orthorhombic ordered PtGe0.5Si0.5 in Pmn21, orthorhombic (+1.5% uniaxial strain parallel to [010]) was studied in GGA-PBEsol, where its N(E) within ~0.2 eV of EF equals 0.236 states/eV per atom, its energy relative to the unstrained structure equals 1.339 meV/atom and its uniaxial stress (+ tensile, − compressive) equals 1.744 GPa.